First-principles data

CrO$_{3}$ in Ama2, gap: HSE06 | the Bethe-Salpeter equation (on r2SCAN's bands, from HSE06's gap) | photon energy of the first bright exciton (counted from HSE06's gap) 1.83 eV
B2 TiOs | r²SCAN | density 13.49 g/cm³ | states at Fermi level 0.164 per eV per atom
AgVWO$_{6}$ in P$\bar{1}$ | DD-r2SCANH with spin-orbit coupling | calculated band gap 3.00 eV
Cs$_{8}$PbSn$_{3}$Te$_{12}$ in P2/m | HSE06+D3 | formation energy -0.81 eV per atom
Sc$_{3}$V$_{6}$C$_{8}$ in R$\bar{3}$c | r²SCAN | calculated band gap 0.00 eV
GdSb18As5S36 in P1 | r2SCAN+rVV10 | volume 24.2 Å³ per atom
LaOs in P6$_{3}$/mmc | DFT-LDA | bulk modulus 113 GPa
(10$\bar{1}$0)-oriented Li$_{2}$Ca$_{6}$NiCu$_{3}$As$_{6}$ surface in P$\bar{6}$2m, spin-restricted | r2SCAN+rVV10 | work function 3.22 eV
AgGa2Te4 in R-3m | r2SCAN+rVV10 | net magnetic moment 0.00 μB per atom
KLa$_{3}$Pd$_{2}$Te$_{3}$ in P$\bar{3}$m1 | r2SCAN+rVV10 | bulk modulus 45 GPa
Y$_{2}$HfTa$_{2}$Ge$_{4}$ in P2$_{1}$/c | r²SCAN | mean energy of a set of vacancies 2.41 eV
YZrOs4 in P63mc, (21-30) surface | r²SCAN | work function 3.91 eV